r2SCAN+rVV10 predicts that tetragonal ZrInSb (P4/nmm, tetragonal) has a Zr 4d orbital occupancy per atom of 3.2, a mean energy of the filled zirconium 4d states measured from the Fermi level of -1.90 eV, an In 5s orbital occupancy per atom of 1.4, a mean energy of the filled indium 5s states measured from the Fermi level of -4.58 eV, an In 5p orbital occupancy per atom of 1.7 and a Sb 5s orbital occupancy per atom of 1.5. r2SCAN+rVV10 predicts that monoclinic C10H8Br2Cl2CuN2 (P21/c, monoclinic) has a Cu quadrupolar coupling magnitude of 47.0 MHz, a Cu NQR frequency ν_NQR (highest line) of 23.5 MHz, a zz component of the Br electric-field-gradient tensor in its principal axis system of 77.3 ×10²¹ V/m², a quadrupole asymmetry parameter for bromine of 0.07, a Br quadrupolar coupling magnitude of 577 MHz and a Br NQR frequency ν_NQR (highest line) of 289 MHz. r2SCAN+rVV10 predicts that rhombohedral Tl3Ce3NpSe8 (R-3m, rhombohedral) has a Ce-projected spin moment magnitude from a calculation with spin-orbit coupling of 0.97 μ_B, a Np-projected spin moment magnitude from a calculation with spin-orbit coupling of 2.95 μ_B and a total spin moment M_spin with spin–orbit coupling (SOC) of 5.85 μB per formula unit. r2SCAN+rVV10 predicts that triclinic C24H32N2NiO10 (P-1, triclinic) has a zz component of the N electric-field-gradient tensor in its principal axis system of -6.87 ×10²¹ V/m², a quadrupole asymmetry parameter for nitrogen of 0.13, a N quadrupolar coupling magnitude of 3.39 MHz, a N NQR frequency ν_NQR (highest line) of 2.66 MHz, a zz component of the Ni electric-field-gradient tensor in its principal axis system of -2.13 ×10²¹ V/m² and a quadrupole asymmetry parameter for nickel of 0.77. r²SCAN predicts that orthorhombic Ba2CuAu (Pmc21, orthorhombic) has a G-modulus of 12.1 GPa, a Young's modulus of 31.5 GPa, a negative ratio of transverse to axial strain of 0.30, a mass per unit volume of 6.76 g/cm³, a bulk modulus of elasticity of 25.1 GPa and an AU of 0.50. r²SCAN predicts that orthorhombic ZnInON (Pmc21, orthorhombic) has a convex hull distance ΔE_hull of 58 meV per atom, a cohesive energy per atom of 3.68 eV per atom and a mass per unit volume of 6.31 g/cm³. r2SCAN+U shifted to the HSE06 gap gives monoclinic Cs(UO2)2(C2O4)2(OH)·H2O (P21/m, monoclinic) a n (E ∥ b, λ = 589 nm) of 1.63, a principal refractive index at 589 nm (43° from a) of 1.66 and a refractive index at 589 nm at 35° to the c axis of 1.76. r²SCAN gives Mg8Pd2Zn (Cm) a position of the reflectivity dip of 720 nm and a R at the reflectance dip of 73 %.